Computed values

Compound  Symmetry  Case  Method  Displacement of S from the ideal lattice site [Å]
Cu  Fm-3m  O-S pair (interstitial O and S on Cu's site), 108-site supercell, 3.19 Å apart, sharing no host neighbours, O beside 6 Cu  DFT (r2SCAN)  0.28
Al  No. 225  N-S pair, with N interstitial and S substituting off-center for Al,, pair at 3.40 Å in a cell of 108 lattice sites, no bridging host atoms, 4 Al in the first shell of N, 3 in that of S  DFT (r2SCAN)  0.69